Simulation summary

Cr2CoC in Pnma was studied in PBE, where its volume equals 9.4 Å3/atom.